Computed values

amorphous SiO2 with 4.1 OH per nm², O atom (in C4H10AlO; bonded to C and Al; accepting an H bond from O) of reacted AlMe2(OiPr) (split into C4H10AlO (on O) and CH3 (on Si)), coverage 0.69 per nm²
functional: r2SCAN+rVV10
remark: one small patch, and a learned potential made the glass; the surface is metastable, as it has a lower form; other products may be lower
O–C bond length: 1.44 Å
O–Al bond length: 1.71 Å
d(H···A) of the H-bond accepted from O: 1.55 Å
height z (z = 0 at the top heavy atom of the adsorbate-free surface): 0.7 Å